Calculated properties

r²SCAN predicts that Cd3PbS3Te [P3m1, No. 156] has an atomic volume of 30 Å³/atom.
HSE06+D3(BJ) gives Ga3Al3TeSe2S3 [P31m, No. 157] an atomic volume of 23 Å³/atom.